First-principles data

Crystal & Case & Functional & Remark & Bader charge of O (with the core hole, counting its charge) [e] & Adsorbate's gain of Bader electrons with the core hole (which overstates the charge transfer) \\
\hline
clean h-La$_2$O$_3$(0001) surface & O atom (in OH; bonded to H, and to 2 La of the surface; accepting an H bond from O) of reacted H2O2 (split into 2 × OH (on La)), coverage 0.83 per nm² & r2SCAN on r2SCAN+rVV10 geometries & other products may be lower; a little less sure, as it converged slowly & -0.84 & 0.22 \\